{"compound": "SnSiC2", "space_group": "P3m1", "method": "DFT-PBE", "remark": "doubtful: it includes the strain energy of another functional's geometry", "ΔHf [eV/atom]": 0.4}